Li7H5O in #63 by r2SCAN → electron effective mass m* 0.73 m0
CuSnAsSe3 in #11 by r2SCAN → electron effective mass m* 0.30 m0
Gd3MnAlS7 in P63 by r2SCAN → electron effective mass m* 5.90 m0
Tl2Ti2O7 in #12 by r2SCAN → electron effective mass m* 0.81 m0